| formula | system | theory | remark | quadrupole coupling C_Q of ¹⁷O [MHz] |
|---|---|---|---|---|
| amorphous InGaZnO4 of low density (4.75 g/cm³) | O atom (bonded to 1 In, 1 Ga and 1 Zn at 1.86 to 2.21 Å), defect-free, quenched sample 6 | r²SCAN with semicore states | such values missed their lab check; a learned potential made the glass | 3.83 |